Simulation summary

HSE06 predicts that the point defect Ag_Si in beta-silicon carbide (3C polytype, charge -2, spin 1/2, about C3v symmetry, nucleus: C with 3 Si at 1.80 to 1.81 Å and 1 Ag at 2.15 Å, 3.51 Å from the atom with the most spin, mean of 3 alike) has an isotropic ¹³C hyperfine coupling a of 4.64 MHz, an axial ¹³C hyperfine coupling b (A∥ = a + 2b) of 5.16 MHz, a net spin on the atom (in its Voronoi cell) of 0.051 electrons, a net s spin on the atom (in its PAW sphere) of 0.002 electrons and a net p spin on the atom (in its PAW sphere) of 0.027 electrons.